{"formula": "Y,Ta-codoped polar orthorhombic HfO2 (Pca2₁) with 6.25% Y and 6.25% Ta on the cation sites", "case": "biaxially strained (0%) (001) film, one Hf28Y2Ta2O64 special quasi-random supercell, monodomain state, direction 1 the long axis and direction 3 the polar axis, with P measured from fluorite", "xc": "r2SCAN+rVV10", "remark": "not checked against measurements", "piezoelectric stress constant e33 [C m⁻²]": -1.43, "piezoelectric stress constant e31 [C m⁻²]": -1.63, "piezoelectric stress constant e32 [C m⁻²]": -1.45, "piezoelectric stress constant e15 [C m⁻²]": -0.22, "piezoelectric stress constant e24 [C m⁻²]": 0.67}
{"formula": "bare Cu(100) surface", "case": "ordered monolayer of the thiol C12H23F3S (R-SH → RS* + ½ H2, R = 12,12,12-trifluorododecyl), Γ = 4.51 molecules nm⁻², 2/cell", "xc": "rev-vdW-DF2", "remark": "this kind of calculation missed its lab check; without the metal adatoms that real thiolates bind", "film thickness from the topmost atom of the uncoated substrate to the topmost atom of the monolayer, ignoring hydrogen [Å]": 15.6}
{"formula": "non-crystalline Ga2O3", "case": "Ga atom (bonded to 4 O at 1.85 to 1.89 Å) (the lower in coupling of 2 such), defect-free quenched configuration #1", "xc": "HSE06 on r2SCAN geometries", "remark": "such values missed their lab check; a learned potential made the glass", "⁷¹Ga NMR quadrupolar coupling parameter C_Q [MHz]": -12.6}
{"formula": "gaseous GaMe3⁻", "case": "doublet, anion of: trimethylgallium (TMGa)", "xc": "ωB97X-D3(BJ)", "remark": "the ion is at best metastable", "zero-point energy [eV]": 2.852}
{"formula": "wurtzite Al0.75Sc0.25N with Si on 6.25% of the cation sites and compensating vacancies on 2.08% of the cation sites", "case": "(0001) film at +2% biaxial strain, one quasi-random Al32Sc12Si3N48 cell", "xc": "DFT (PBEsol)", "remark": "not checked against measurements", "piezoelectrically stiffened longitudinal sound velocity along the c axis [km s⁻¹]": 8.50}
{"formula": "cubic diamond (C)", "case": "B_C-H_i associate, energetically preferred configuration in each charge state", "xc": "DFT (r2SCAN)", "remark": "the pair may not be bound", "relaxation volume (charge state -1, electron reservoir at the VBM) [Å^3]": 6.7, "charge-state -1 relaxation volume, Fermi level pinned to the conduction band edge [Å^3]": 5.9, "(dE_f/dε_∥)_min over orientations, (001) biaxial strain, tension positive, q = -1, EF = E_VBM [meV/%]": -350, "upper bound over defect orientations of the formation energy change per unit tensile biaxial strain in the (001) plane, charge -1, Fermi level at VBM [meV/%]": -314, "lowest slope of formation energy vs. tensile strain among defect orientations, uniaxial stress along [110], charge -1, Fermi level at the valence band maximum [meV/%]": -281, "maximum strain derivative of the defect formation energy over orientations, uniaxial tension along [110], charge state -1, Fermi level at the VBM [meV/%]": -61}
{"formula": "gaseous PbH3⁻", "case": "singlet, anion of: lead trihydride", "xc": "ωB97X-D3(BJ)", "Pb Hirshfeld charge [e]": -0.36, "Hirshfeld charge on each H atom [e]": -0.21}
{"formula": "pair of neutral N and Tc atoms in vacuum", "case": "spin treatment: unrestricted, state: lowest found", "xc": "scalar-relativistic r2SCAN", "number of excess majority-spin electrons at a distance of 0.45 Å": 0.00, "number of excess majority-spin electrons at a distance of 0.5 Å": 0.00, "number of excess majority-spin electrons at a distance of 0.6 Å": 0.00, "number of excess majority-spin electrons at a distance of 0.7 Å": 0.00, "number of excess majority-spin electrons at a distance of 0.8 Å": 0.00, "number of excess majority-spin electrons at a distance of 0.9 Å": 0.00}
{"formula": "bromine adatom on a free-standing trigonal-prismatic (2H) WS2 monolayer", "xc": "hybrid DFT (HSE06)", "remark": "not checked against measurements", "binding energy of the free neutral atom to the sheet (positive if bound) [eV]": 0.37}
{"formula": "wurtzite ZnO", "sg": "P63mc", "case": "N on O's site next to a vacancy of O, charge +2, spin 1/2, about Cs symmetry", "xc": "PBEsol on HSE06 geometries", "spin population summed over all N atoms [electrons]": 0.45, "spin population summed over all O atoms [electrons]": 0.35, "spin population summed over all Zn atoms [electrons]": 0.20}
{"formula": "amorphous Pd80Si20 with one Pd atom replaced by Ir", "case": "mean value over the sites sampled", "xc": "PBEsol on r2SCAN geometries", "remark": "the same calculation in r2SCAN missed its lab check; a learned potential made the glass; other atoms move most in some hops; some hops don't start from their lowest state; some hops differ from the host atom's; sites were chosen for an easy hop of the host's atom", "ΔEa vs Pd self-diffusion, vacancy hop (barrier difference − binding) [eV]": 0.12}
{"formula": "polar orthorhombic (Pca21) ZrO2 with Y on 3.12% of the cation sites and Ta on 3.12% of the cation sites", "case": "stress-free, one quasi-random Zr30YTaO64 cell, uniform polarization reversal through the tetragonal structure", "xc": "DFT (PBEsol)", "remark": "the same calculation in r2SCAN+rVV10 missed its lab check; real films switch at far lower fields", "intrinsic switching field from the maximum slope of the energy path, forward [MV/cm]": 10.7, "intrinsic coercive field from max. dE/dP along the path, backward switching [MV/cm]": 10.4}